When the reaction H2O → OH* + H* (dissociative adsorption) on clean RuO2(110) (lateral cell area of 1.18 nm²) is calculated with r²SCAN+rVV10 (remark: r2SCAN+rVV10's magnetism here may be an artefact), the H-O distance at the transition state (a bond that the reaction breaks) is 1.20 Å and the lower bound on the transition state's imaginary frequency is 1015 cm-1.